First-principles data

We ran r²SCAN+rVV10 on lead(IV) sulfide [P-3m1, trigonal] and found that its shear modulus μ is 15 GPa and its elastic modulus is 39 GPa.

When KLi2As [Pmmn, orthorhombic] is calculated with DFT (r2SCAN), the shear modulus μ is 14 GPa and the elastic modulus is 35 GPa.